First-principles data

| compound | space group | theory | volume [Å³/atom] |
|---|---|---|---|
| Ti$_{5}$N$_{4}$ | R$\bar{3}$m | r2SCAN | 10.5 |